Calculations on orthorhombic BeZn4Se3Te2 (Imm2) with DFT-LDA (remark: doubtful: it includes the strain energy of another functional's geometry) yield a formation energy from the elements of -0.52 eV per atom.
Calculations on Mo8Co3Ir5 (Fmm2) with SevenNet-0 (machine-learned potential) yield an average volume per atom of 14.3 Å³/atom.
With r2SCAN meta-GGA, we obtain for a neutral missing Zn atom (3-fold site) in orthorhombic Sr3Pt4Zn4 (Immm) (33-atom supercell) an average outward movement of the atoms coordinating the defect site of 0.171 Å and a maximum change in position of a host atom of 0.244 Å.
With r²SCAN+D3(BJ), we obtain for a neutral missing W atom (site 1 of 3) in monoclinic W3VS4Se4 (Cm) (24-atom supercell) a density of states within about 0.4 eV of the Fermi energy of 0.403 states/eV per atom.
With HSEsol, we obtain for MgB4 (Pnma) a theoretical bandgap energy of 0.66 eV.
With r²SCAN+SOC, we obtain for orthorhombic Ti2TaSi6 (C222) a theoretical bandgap energy of 0.00 eV.
With SG4, we obtain for monoclinic Zr4CoNiPt2 (Pm) an average volume per atom of 17.4 Å³/atom.
Calculations on LaPdCd (P-62m) with DFT (PBEsol) yield a density of states within about 0.2 eV of the Fermi energy of 0.676 states/eV per atom.
With DFT (PBEsol), we obtain for Mn3FeB4 (Pm) a lattice constant a of 4.051 Å, a lattice parameter b of 2.958 Å and a c of 5.347 Å.
Calculations on trigonal HgSnS (P3m1) with LAK yield a harmonic mean of the directional hole effective masses of 0.525 mₑ.
Calculations on a neutral missing Ta atom in cubic TaW2Mo (Fm-3m) (32-atom supercell) with r2SCAN meta-GGA yield a density of states within about 0.4 eV of the Fermi energy of 0.553 states/eV per atom.
With r²SCAN+rVV10, we obtain for monoclinic VSi2O6 (C2/c) a largest single-site spin moment (m_max) of 0.840 μ_B.
Calculations on substitutional Zn on the In site (site 8 of 8) in rhombohedral ordered InP0.125As0.875 (R3m) (doped with 12.5% zinc) with HSE06 hybrid DFT yield a theoretical HOMO-LUMO gap of 0.000 eV.
With DFT (PBEsol), we obtain for substitutional Re on the Si site (site 1 of 2) in alpha-Si3N4 (substitution level 1/12) a net spin magnetisation per cell of 1 μ_B and a largest single-site spin moment (m_max) of 0.441 μ_B.
Calculations on a (100)-oriented surface of orthorhombic LaIrZn (Pnma) (10.6 Å thick film) with HSE06 hybrid DFT yield an E_vac − E_F of 3.99 eV.
With HSE06 hybrid DFT, we obtain for I substituting for Cl in Cs2CdSnCl6 (Fm-3m) (1 in 18) (remark: doubtful: it includes the strain energy of another functional's geometry) a substitution energy E_sub of 0.93 eV.
With r2SCAN meta-GGA, we obtain for a neutral missing Fe atom (site 1 of 4) in tetragonal Fe11Co5 (P4/mmm) (32-atom supercell) a density of states within about 0.4 eV of the Fermi energy of 0.389 states/eV per atom, a spin polarisation in the vicinity of the Fermi level of -33.30 %, a net spin magnetisation per cell of 75.03 μ_B and a largest single-site spin moment (m_max) of 3.006 μ_B.
Calculations on As substituting for Se in Pb4S3Se (Pmmm) (1 in 4) with HSE06 hybrid DFT (remark: doubtful: it includes the strain energy of another functional's geometry) yield a substitution energy E_sub of 1.92 eV.
With vdW-DF2, we obtain for a neutral Li-on-Si antisite defect in cubic LiScNiSi (F-43m) (32-atom cell, μ_i = μ_i(pure element)) an E_form of 2.18 eV.
With DFT (PBEsol), we obtain for a (100)-oriented surface of tetragonal CaB2C2 (I4/mcm) (8.0 Å thick film) a conduction band minimum below the vacuum level of 3.66 eV.
Calculations on orthorhombic Fe2Rh2Pt5 (Fmmm) with r²SCAN-L yield a density of states within about 0.2 eV of the Fermi energy of 0.868 states/eV per atom, a spin polarisation in the vicinity of the Fermi level of -5.57 % and a largest single-site spin moment (m_max) of 3.219 μ_B.
With r2SCAN meta-GGA, we obtain for HgZn2STe2 (Cm) a theoretical bandgap energy of 0.00 eV.
With CAM-B3LYP, we obtain for tetragonal NaAgGaAlO4 (I-4) a theoretical bandgap energy of 6.01 eV.
With DFT (PBEsol), we obtain for a (110)-oriented surface of cubic MgAuIn (F-43m) (11.4 Å thick film) a theoretical bandgap energy of 0.00 eV.